Computed values

HfO2 in Pca21, Mg_Hf–H_i, C1 geometry, q = -1 by HSE06 at r2SCAN's lattice -> bond length H-O (at the defect) 0.966 Å, distance H···O (to the nearest acceptor that the defect's H faces) 2.066 Å